Calculated properties

Within a mean-field microkinetic model on r²SCAN+rVV10//rev-vdW-DF2 (worse than guessing on published processes), thermal ALD of W on W(110) from WCl5, then SiH(CH3)3 (doses: 10 Pa for 2 s then 100 Pa for 10 s, with 5 s purges) (remark: this model missed its lab check; saturation is unsure, as dense layers rebuild the surface; no growth of W, with solid C favoured; that may be false, as this functional puts deposition too far uphill) is found to have a net growth per cycle of tungsten at a deposition temperature of 100 °C of 0.00 atoms/nm², a net growth per cycle of tungsten at a deposition temperature of 200 °C of 0.00 atoms/nm², a net growth per cycle of tungsten at a deposition temperature of 300 °C of 0.00 atoms/nm² and a net growth per cycle of tungsten at a deposition temperature of 400 °C of 0.00 atoms/nm².